Simulation summary

We ran r2SCAN+rVV10 on zincblende Zn0.67Mg0.33O with 8.33% Ga and 4.17% charge-compensating vacancies on the cation sublattice (unstressed, disorder represented by a single Zn26Mg16Ga4O48 quasirandom cell) (remark: the same calculation in HSE06 missed its lab check) and found that its calculated band gap (counting any defect levels) is 1.60 eV.

We ran r²SCAN on an O atom (bonded to 2 Ga and 1 Zn; 2.37 Å from the defect) at interstitial H (charge -1; as a hydroxyl; nearest metals Ga at 2.4 Å, Ga at 2.6 Å, Zn at 2.7 Å, Ga at 2.8 Å and In at 3.0 Å) in amorphous In-Ga-Zn oxide (In:Ga:Zn = 1:4:1) (remark: such values missed their lab check; a learned potential made the glass; it may ionize in a larger cell; metals trap two of the electrons, and in HSE06 such forms are almost never as stable as charge +1) and found that its quadrupole coupling C_Q of ¹⁷O is 4.57 MHz and its field-gradient asymmetry η is 0.61.

When the reaction SiH4 → SiH3* + H* (dissociative adsorption) on bare Co(0001) surface (slab model with a 0.84 nm² lateral cell) is calculated with RPBE//r2SCAN+rVV10 (remark: not checked against measurements), the adsorption energy before reaction (negative if bound) is -1.03 eV, the reaction energy (from the separated reactants to the product) is -1.19 eV and the reaction energy (from the separated reactants to the product, at the best site found) is -1.26 eV.

We ran r²SCAN on an O atom (bonded to 3 In and 1 Zn; 3.77 Å from the defect) at an O vacancy holding one H (charge +1; as H on metal; the missing O was bonded to 2 In and 2 Zn; nearest metals Zn at 1.9 Å, Zn at 1.9 Å, In at 2.1 Å, In at 2.5 Å and Zn at 3.7 Å) in a-In–Ga–Zn–O with cation ratio In:Ga:Zn = 3:1:1 (remark: not checked against measurements; a learned potential made the glass; without the cell's charged background, about 0.2 eV higher per unit of positive charge; with the core hole its sign may differ) and found that its initial-state O 1s binding-energy shift (relative to its element's mean in the defect-free film) is -0.15 eV and its initial-state O 1s binding-energy shift (relative to the same atom without the defect) is -0.12 eV.